Calculations on a surface O atom (bonded to 2 Zn, and to Si of the adsorbate; 0.6 Å below the adsorbate-free surface's top heavy atom) beside reacted Si(OEt)4 (split into C6H15O3Si (on O and Zn) and C2H5O (on Zn)) on bare amorphous InGaZnO4 (coverage 0.86 per nm²) with PBEsol ΔSCF on r²SCAN+rVV10 geometries (remark: its lab check passed, but had no case like this; one small patch, and a learned potential made the glass; other products may be lower) yield an O 1s core-level binding energy (CLBE, from the surface's pre-adsorption vacuum level, aligned to one measured peak) of 537.37 eV and an O 1s binding energy shift relative to the substrate peak of 1.28 eV.